{"compound": "zinc-blende InP", "system": "lead-for-indium substitution, μi = μi(pure element) for every species", "method": "rev-vdW-DF2 with HSE06 band edges", "remark": "not checked against measurements", "defect formation energy at mid-gap [eV]": 1.22, "lowest-formation-energy charge state at midgap [e]": 1}
{"compound": "monoclinic ordered Hf₀.₅Zr₀.₅O₂", "space_group": "#4", "system": "germanium-for-zirconium substitution, chemically ordered alloy, elemental reservoirs (Δμi = 0 for all species)", "method": "rev-vdW-DF2 with HSE06 band edges", "remark": "not checked against measurements", "defect formation energy at mid-gap [eV]": 6.68, "lowest-formation-energy charge state at midgap [e]": 0.00}
{"compound": "cubic ordered In₀.₇₅Al₀.₂₅As", "space_group": "#215", "system": "carbon-for-indium substitution, chemically ordered alloy, elemental reservoirs (Δμi = 0 for all species)", "method": "r²SCAN+rVV10 with HSE06 band edges", "remark": "not checked against measurements", "defect formation energy at mid-gap [eV]": 4.89, "lowest-formation-energy charge state at midgap [e]": 1}
{"compound": "4H-SiC", "system": "ruthenium-for-carbon substitution, site 2a, first shell 4 × Si at 1.89 Å on average, μi = μi(elemental)", "method": "DFT-HSE06", "remark": "a hybrid suits this metal reservoir poorly; not checked against measurements", "defect formation energy at mid-gap [eV]": 4.88, "lowest-formation-energy charge state at midgap [e]": 0.00, "energy of formation for net charge +2 with the electron chemical potential at the VBM [eV]": 3.38, "energy of formation for net charge +1 with the electron chemical potential at the VBM [eV]": 3.93, "energy of formation for net charge 0 with the electron chemical potential at the VBM [eV]": 4.88, "energy of formation for net charge -1 with the electron chemical potential at the VBM [eV]": 7.71}
{"compound": "tetragonal ordered Ge₀.₂₅Si₀.₇₅", "space_group": "#115", "system": "cobalt-for-germanium substitution, chemically ordered alloy, elemental reservoirs (Δμi = 0 for all species)", "method": "DFT-HSE06", "remark": "a hybrid suits this metal reservoir poorly; not checked against measurements", "defect formation energy at mid-gap [eV]": 1.94, "lowest-formation-energy charge state at midgap [e]": 0.00, "energy of formation for net charge 0 with the electron chemical potential at the VBM [eV]": 1.94, "energy of formation for net charge -1 with the electron chemical potential at the VBM [eV]": 2.42}
{"compound": "orthorhombic Si₂CN₄", "space_group": "#41", "system": "germanium-for-carbon substitution, μi = μi(pure element) for every species", "method": "rev-vdW-DF2 with HSE06 band edges", "remark": "not converged with the cell's size; not checked against measurements", "defect formation energy at mid-gap [eV]": 3.04, "lowest-formation-energy charge state at midgap [e]": -1}
{"compound": "alpha-AlF₃", "system": "interstitial silicon atom, μi = μi(pure element) for every species", "method": "r²SCAN with HSE06 band edges", "remark": "a lower state may be missing; an unsure finite-size correction; not checked against measurements", "defect formation energy at mid-gap [eV]": 4.90, "lowest-formation-energy charge state at midgap [e]": 2}
{"compound": "AlSb", "space_group": "F-43m", "system": "interstitial N, with the pure elements as reservoirs", "method": "DFT-HSE06", "remark": "a lower state may be missing; not checked against measurements", "defect formation energy at mid-gap [eV]": 1.66, "lowest-formation-energy charge state at midgap [e]": -1, "energy of formation for net charge +1 with the electron chemical potential at the VBM [eV]": 1.75, "energy of formation for net charge 0 with the electron chemical potential at the VBM [eV]": 1.79, "energy of formation for net charge -1 with the electron chemical potential at the VBM [eV]": 2.54, "energy of formation for net charge -3 with the electron chemical potential at the VBM [eV]": 4.65}
{"compound": "baddeleyite-type HfO₂", "system": "chromium-for-hafnium substitution, μi = μi(pure element) for every species", "method": "rev-vdW-DF2 with HSE06 band edges", "remark": "not checked against measurements", "defect formation energy at mid-gap [eV]": 5.49, "lowest-formation-energy charge state at midgap [e]": -1}
{"compound": "B-Nb₂O₅", "system": "interstitial arsenic atom, μi = μi(pure element) for every species", "method": "rev-vdW-DF2 with HSE06 band edges", "remark": "a lower state may be missing; an unsure finite-size correction; not checked against measurements", "defect formation energy at mid-gap [eV]": -1.17, "lowest-formation-energy charge state at midgap [e]": 5}
{"compound": "orthorhombic Ta₃N₅", "space_group": "#63", "system": "interstitial cobalt atom, growth conditions chosen to minimise the dopant's formation energy, Co chemical potential 0 eV referenced to the element", "method": "r²SCAN with HSE06 band edges", "remark": "a lower state may be missing; not checked against measurements", "defect formation energy at mid-gap [eV]": 0.23}
{"compound": "corundum-type Ga₂O₃", "system": "interstitial lithium atom, μi = μi(pure element) for every species", "method": "rev-vdW-DF2 with HSE06 band edges", "remark": "a lower state may be missing; not checked against measurements", "defect formation energy at mid-gap [eV]": -1.78, "lowest-formation-energy charge state at midgap [e]": 1}
{"compound": "α-GaN", "system": "vanadium-for-gallium substitution, μi = μi(pure element) for every species", "method": "r²SCAN with HSE06 band edges", "remark": "not checked against measurements", "defect formation energy at mid-gap [eV]": -0.42, "lowest-formation-energy charge state at midgap [e]": 1}
{"compound": "monoclinic YAl₃N₄", "space_group": "#8", "system": "tantalum-for-aluminum substitution, chemically ordered alloy, 2a site, 4 N neighbors, mean bond length 1.95 Å, elemental reservoirs", "method": "rev-vdW-DF2 with HSE06 band edges", "remark": "not checked against measurements", "defect formation energy at mid-gap [eV]": 0.33, "lowest-formation-energy charge state at midgap [e]": 2}
{"compound": "FeSi-type RuSi", "space_group": "P213", "system": "interstitial Al, with the pure elements as reservoirs", "method": "DFT-HSE06", "remark": "an unsure finite-size correction; a lower state may be missing; not checked against measurements", "defect formation energy at mid-gap [eV]": 4.42, "lowest-formation-energy charge state at midgap [e]": 2, "energy of formation for net charge +3 with the electron chemical potential at the VBM [eV]": 3.35, "energy of formation for net charge +2 with the electron chemical potential at the VBM [eV]": 3.66, "energy of formation for net charge +1 with the electron chemical potential at the VBM [eV]": 4.39}
{"compound": "trigonal Te", "system": "substitutional antimony, μi = μi(pure element) for every species", "method": "r²SCAN+rVV10 with HSE06 band edges", "remark": "an unsure finite-size correction; not checked against measurements", "defect formation energy at mid-gap [eV]": 0.14, "lowest-formation-energy charge state at midgap [e]": -1}